DFT results

We ran r²SCAN on a 2D sheet of CoSeS (P3m1) (2-layer-thick film) and found that its calculated energy band gap is 0.00 eV.
When GaInCdSiAs4 (I-4) is calculated with HSE06, the ΔE_f is -0.31 eV/atom.
When a bismuth substitutional on tin in chalcopyrite cadmium tin arsenide (I-42d) (1 out of 8) is calculated with PBEsol, the energy of substitution is 1.05 eV.
We ran PET-MAD-S 1.6 (machine-learned potential) on La4SnPbGe4 (P4/m) and found that its incompressibility is 55 GPa.
When a (001)-oriented surface of MoSrF6 (Fm-3m) (t_film = 13.0 Å) is calculated with r²SCAN (remark: doubtful: the run may have ended in a false, metastable or unconverged electronic or spin state), the electronic density of states near the Fermi level (within about 0.2 eV) is 0.565 states/eV per atom.
We ran r²SCAN+D3(BJ) on AlSe (R-3m) and found that its incompressibility is 31 GPa.
When a (11-20)-oriented surface of Mg2CaAsSb (P3m1) (t_film = 6.7 Å) is calculated with CHGNet 0.3.0 (machine-learned potential), the surface energy σ is 0.38 J m⁻².
When Ti4Ta4W3 (C2/m) is calculated with EAM (force field), the cell volume per atom is 17.3 Å³/atom.
When Cu2TiZrSi4 (P4mm) is calculated with BLYP, the electronic density of states near the Fermi level (within about 0.4 eV) is 0.419 states/eV per atom.
When a strontium substitutional on potassium in scheelite-type potassium perruthenate (1 out of 4) is calculated with PBEsol+DMFT, the long-time d-shell moment in the paramagnet (maximum over sites) is 0.769 μ_B and the largest instantaneous d-electron local moment is 1.766 μ_B.
When MgCd2Zn2S5 (Imm2) is calculated with HSE06, the lattice parameter a is 3.985 Å, the b-axis length is 3.987 Å, the c-axis lattice parameter is 28.46 Å, the mass density is 3.967 g cm⁻³, the average distance from each atom to its closest neighbor is 2.434 Å and the shortest interatomic distance d_min is 2.373 Å.
When a (010)-oriented surface of ZnMgS2 (Pnma) (t_film = 5.5 Å) is calculated with PBEsol, the VBM depth below vacuum is 5.62 eV.
When an antimony substitutional on silicon in orthorhombic Pt3Si (1 out of 8) is calculated with PBEsol, the electronic density of states near the Fermi level (within about 0.4 eV) is 0.303 states/eV per atom.
We ran r²SCAN on a (001)-oriented surface of AgHfSc (Pnma) (t_film = 12.0 Å) and found that its work function Φ is 3.77 eV.
We ran BLYP on a (110)-oriented surface of ZnZrHfMg (P4mm) (t_film = 4.4 Å) and found that its electronic density of states near the Fermi level (within about 0.2 eV) is 0.997 states/eV per atom.
We ran MEAM (force field) on the (0001) surface of Mn3Co (P63/mmc) (3.9 Å film) and found that its surface energy σ is 1.45 J m⁻².
When Cu3Pt4Co (P1) is calculated with PBEsol, the cell volume per atom is 13.1 Å³/atom.
We ran MACE-MPA-0 (machine-learned potential) on Ca6AgGa5 (Cmmm) and found that its ΔE_f is -0.43 eV/atom.
When Cr substituting for Sn in Ti3Sn (Pm-3m) (1 in 8) is calculated with r²SCAN, the lattice parameter a is 4.134 Å, the average nearest-neighbor distance at the 12-coordinate dopant site is 2.800 Å and the volumetric strain based on volume per atom is -1.758 %.
We ran r²SCAN on a silver substitutional on molybdenum in gamma-molybdenum monocarbide (P-6m2) (1 out of 18) and found that its energy of substitution is 5.31 eV.
When a (100)-oriented surface of Mo7V5 (C2/m) (t_film = 6.5 Å) is calculated with HSE06, the calculated energy band gap is 0.00 eV.
We ran PBEsol on an indium substitutional on gallium (next to 6 Ga, 1 Rh, 4 Ru and 3 Sc) in Ga4RhRu2Sc (R-3m) (1 out of 16) and found that its electronic density of states near the Fermi level (within about 0.4 eV) is 0.375 states/eV per atom.
When Zn4AuPd3Sr4 (Pm) is calculated with HSE06, the cell volume per atom is 23.2 Å³/atom.
We ran PET-OMAD-S (machine-learned potential) on a (001)-oriented surface of IrNb (Pmma) (t_film = 9.6 Å) and found that its surface energy σ is 2.44 J m⁻².